Simulation summary

PbSrTi2O6 (P4/mmm) was studied in PBE (remark: without LO-TO splitting), where its top optical phonon equals 690 cm⁻¹.
AlNa3P2 (No. 15) (-1.5% biaxial strain in the (001) plane) was studied in HSE06@PBE, where its calculated smallest direct gap equals 2.478 eV.
Hg2SeTe (P3m1) was studied in PBEsol (remark: doubtful), where its shear modulus (Hill average) equals 12.66 GPa, its Young's modulus (Hill average) equals 34.76 GPa, its elastic constant C11 equals 62.43 GPa, its elastic constant C12 equals 40.73 GPa, its elastic constant C13 equals 31.41 GPa and its elastic constant C33 equals 76.88 GPa.
Within HSE06@PBE, Hf2MgO5 (No. 63) (at 5 GPa) is found to have a calculated band gap of 6.65 eV.
GaIn2PAs2 (No. 44) (+1.5% biaxial strain in the (100) plane) was studied in PBE (remark: without LO-TO splitting), where its top optical phonon equals 297 cm⁻¹.
Pt2Au2CdGe (P-6m2) (at 4.5 GPa) was studied in PBE, where its lattice constant a equals 4.581 Å, its lattice constant c equals 5.571 Å, its density equals 15.90 g/cm³, its mean distance to the nearest neighbour equals 2.691 Å, its shortest distance from Cd to its first shell of neighbours equals 2.645 Å and its longest distance from Cd to its first shell of neighbours equals 2.989 Å.
Pd2Si (No. 225) was studied in PBE, where its bulk modulus equals 159 GPa.
CaCN2 (No. 166) was studied in PBEsol, where its calculated smallest direct gap equals 4.268 eV.
InS (No. 140) (+1.5% uniaxial strain along [001], other dimensions held) was studied in HSE06@PBE, where its calculated band gap equals 0.86 eV. As measured, unstrained InS (β, orthorhombic, Pnnm) has a band gap of 2.07 eV (indirect).
Within PBE, RuMo (No. 221) is found to have a density of 10.86 g/cm³, a mean distance to the nearest neighbour of 2.695 Å, a lattice constant a of 3.112 Å and a shortest distance from Ru to another atom of 2.695 Å.
Within PBE, a sheet of MnFeP2Se6 is found to have a net moment of 0.50 μB per atom.
AgYCs2Cl6 (No. 225) (+2% biaxial strain in the (001) plane) was studied in PET-OMAD-S (machine-learned potential), where its volume equals 30.2 Å³ per atom.